Calculated properties

At the r2SCAN meta-GGA level, Ti substituting for Al at the coincidence interface of Al3Sc(111) with N-terminated TiN(111) (one solute atom per 0.87 nm², matched at 1:4 surface cells, rotated by 0°, TiN strained by -3.4% and -3.4%) (remark: not checked against measurements; an idealized interface, with no sites tried inside the TiN; the conductor would break within itself first) shows a ΔE_seg (substitutional site in bulk Al3Sc → TiN fracture surface, < 0 if bound) of -3.89 eV.